DFT (r2SCAN) gives Sn$_{2}$MgCaO$_{6}$ (space group Pmn2$_{1}$) a V/N of 11.7 Å^3/atom.